HSE06 run on CuAl3P2Se2 [P-4m2] finished: theoretical lowest direct bandgap = 1.917 eV
HSE06 run on silver cadmium gallium telluride (AgCd2GaTe4) [I-42m], -0.5% equibiaxial strain in (001) finished: V/N = 33.0 Å³/atom
PBEsol run on magnesium lanthanum zinc germanide (MgLaZn2Ge2) [P-3m1] finished: heat of formation = -0.46 eV per atom
r2SCAN run on lead titanium oxide (PbTi2O5) [Pmmn] finished: heat of formation = -2.81 eV per atom